Calculated properties

When a sheet of BiSbTe3 [Pmn21] (2 layers) is calculated with r²SCAN+D4, the hole mass (harmonic mean over directions) is 0.570 m_e.
We ran r2SCAN on CsRbSn$_4$Br$_{10}$ [I422, No. 97] and found that its hole mass (harmonic mean over directions) is 1.710 m_e and its energy of mixing from RbSn2Br5 and CsSn2Br5 in the I4/mcm structure is 0.666 meV/atom.
We ran EV93 on ordered Mg$_{0.2}$Cd$_{0.8}$S [R3m, No. 160] and found that its hole mass (harmonic mean over directions) is 0.538 m_e.
When InAl5As6 [C2] is calculated with r²SCAN+D4, the hole mass (harmonic mean over directions) is 0.253 m_e.
We ran PBEsol on Bi2YInO6 [Pc] (remark: doubtful) and found that its hole mass (harmonic mean over directions) is 1.957 m_e.
When SnGe$_2$Si$_3$N$_8$ [Cc, No. 9] is calculated with HSE06 (remark: doubtful), the hole mass (harmonic mean over directions) is 1.312 m_e.
We ran r²SCAN+D3(BJ) on NbSe$_2$Cl$_2$ [P$\bar{1}$, No. 2] and found that its hole mass (harmonic mean over directions) is 2.287 m_e.
We ran r2SCAN on BeHgZn2S4 [R3m] and found that its hole mass (harmonic mean over directions) is 0.538 m_e.